intermetallic YRhInGa₄ (P4/mmm), neutral yttrium vacancy (V_Y), relative to the pure elements, supercell of 28 atoms | PET-OMat-S (machine-learned potential) | defect formation energy: 2.66 eV
Ba₂Zr₆O₁₃ (barium zirconium oxide) (C2/m), neutral lithium interstitial (Liᵢ), relative to the pure elements, supercell of 42 atoms | HSE06 (remark: doubtful: it includes the strain energy of another functional's geometry) | defect formation energy: 0.60 eV
BaIrPdO6 (P312), neutral H interstitial, 27-atom cell, from the pure elements | MACE-MPA-0 (machine-learned potential) | defect formation energy: -1.17 eV
Zr₆PtGe₂ (zirconium platinum germanide) (P31m), neutral zirconium vacancy (V_Zr) (4-fold site), relative to the pure elements, supercell of 27 atoms | r2SCAN+SOC (remark: doubtful: it includes the strain energy of another functional's geometry) | defect formation energy: 2.54 eV
Zn4S2SeTe (I-4), neutral S-on-Se antisite, 32-atom cell, from the pure elements | r2SCAN | defect formation energy: -0.19 eV
W3Si5C8 (Pm), neutral C vacancy (site 6 of 8), 64-atom cell, from the pure elements | PET-OMAD-S (machine-learned potential) | defect formation energy: 2.18 eV
SrCa2YSe4 (P2/m), neutral Sr vacancy, 32-atom cell, from the pure elements | PBEsol | defect formation energy: 2.11 eV
intermetallic BaSc₂Pt₂ (I4/mmm), neutral scandium on the barium site (Sc_Ba), relative to the pure elements, supercell of 25 atoms | HSE06 (remark: doubtful: it includes the strain energy of another functional's geometry) | defect formation energy: 0.51 eV
Sc₃ZrO (scandium zirconium oxide) (Cm), neutral zirconium vacancy (V_Zr) (13-fold site), relative to the pure elements, supercell of 30 atoms | MACE-MPA-0 (machine-learned potential) | defect formation energy: 1.84 eV
Mg₂MnI₆ (magnesium manganese iodide), neutral manganese vacancy (V_Mn) in a sheet, relative to the pure elements, supercell of 36 atoms | r2SCAN+rVV10 (remark: doubtful: it includes the strain energy of another functional's geometry) | defect formation energy: 4.11 eV
AlSeO4F (P-1), neutral O interstitial, 28-atom cell, from the pure elements | r2SCAN+D3(BJ)-ATM | defect formation energy: 2.66 eV
intermetallic Sc₅Ag₄Al (P4/mmm), neutral scandium on the silver site (Sc_Ag) (14-fold site), relative to the pure elements, supercell of 40 atoms | PET-MAD-S 1.6 (machine-learned potential) | defect formation energy: 1.13 eV
NbCuAl (I4mm), neutral H interstitial, 27-atom cell, from the pure elements | r2SCAN | defect formation energy: 0.03 eV
Hf4ZrSe8Te2, neutral Zr-on-Hf antisite (site 2 of 4) in a sheet, 30-atom cell, from the pure elements | HSE06 (remark: doubtful: it includes the strain energy of another functional's geometry) | defect formation energy: -0.02 eV
intermetallic Pt₂CuZn (R-3m), neutral copper vacancy (V_Cu), relative to the pure elements, supercell of 36 atoms | PBEsol (remark: doubtful: it relaxed to a cell whose proportions differ from the given one's by over 8%) | defect formation energy: 1.09 eV
Mo7Ag (C2/m), neutral Mo-on-Ag antisite, 32-atom cell, Ag-rich | r2SCAN+rVV10 | defect formation energy: -2.46 eV
intermetallic La₃Ru₂Zn₉ (C2/m), neutral oxygen interstitial (Oᵢ), relative to the pure elements, supercell of 28 atoms | r2SCAN+rVV10 | defect formation energy: -4.01 eV
Si4GeSn3 (P3m1), neutral Si vacancy (site 3 of 4), 32-atom cell, from the pure elements | revTPSS (remark: doubtful: it includes the strain energy of another functional's geometry) | defect formation energy: 1.51 eV
SnGeIn₄Se₈ (R3m), neutral indium on the selenium site (In_Se) (next to 1 Ge and 3 In), relative to the pure elements, supercell of 28 atoms | PET-OMat-S (machine-learned potential) | defect formation energy: 1.13 eV
Al5PAsSb3 (R3m), neutral Al vacancy (next to 4 Sb), 40-atom cell, from the pure elements | HSE06 (remark: doubtful: it includes the strain energy of another functional's geometry) | defect formation energy: 3.13 eV
Sc2CuGa2 (C2/m), neutral Cu vacancy, 30-atom cell, from the pure elements | MACE-MPA-0 (machine-learned potential) | defect formation energy: 1.16 eV
Y4Si3 (I-43d), neutral Y vacancy, 28-atom cell, Si-rich | HSE06 (remark: doubtful: it includes the strain energy of another functional's geometry) | defect formation energy: 2.86 eV
Zr2TiMo3N6 (P312), neutral Zr-on-Mo antisite (site 1 of 3), 36-atom cell, from the pure elements | PET-OMat-S (machine-learned potential) | defect formation energy: -1.95 eV
intermetallic Pt₂Cu (P3m1), neutral platinum on the copper site (Pt_Cu) (next to 3 Cu and 9 Pt), 36-atom supercell, Pt-rich conditions | PBEsol | defect formation energy: -0.08 eV
intermetallic PtIn₅ (I4/mcm), neutral indium vacancy (V_In) (10-fold site), 24-atom supercell, Pt-rich conditions | PET-OMAD-S (machine-learned potential) | defect formation energy: -0.20 eV
CdZn₅S₄Se₂ (Pm), neutral sulfur on the selenium site (S_Se) (site 1 of 2), relative to the pure elements, supercell of 24 atoms | LDA (remark: doubtful: it includes the strain energy of another functional's geometry) | defect formation energy: -0.33 eV
YTaCo₄B₄ (yttrium tantalum cobalt boride) (P4/mmm), neutral tantalum vacancy (V_Ta), relative to the pure elements, supercell of 40 atoms | OFR2 (remark: doubtful: it includes the strain energy of another functional's geometry) | defect formation energy: 3.73 eV
Cs₅AgO₂Te (P4/mmm), neutral oxygen vacancy (V_O), relative to the pure elements, supercell of 36 atoms | r2SCAN+D4 | defect formation energy: 3.58 eV
Mg4Au2Zn (R-3m), neutral Au vacancy, 28-atom cell, from the pure elements | r2SCAN+D3(BJ) | defect formation energy: 2.25 eV
intermetallic Mo₂IrRh₅ (Amm2), neutral rhodium on the iridium site (Rh_Ir), relative to the pure elements, supercell of 32 atoms | r2SCAN+SOC (remark: doubtful: it includes the strain energy of another functional's geometry) | defect formation energy: 0.18 eV
Mg7CuO8 (P4/mmm), neutral O vacancy (site 1 of 4), 64-atom cell, from the pure elements | LDA (remark: doubtful: it includes the strain energy of another functional's geometry) | defect formation energy: 6.15 eV
In₅Al₃As₄Sb₄ (R3m), neutral indium vacancy (V_In) (site 1 of 5), relative to the pure elements, supercell of 64 atoms | SevenNet-l3i5 (machine-learned potential) | defect formation energy: 1.57 eV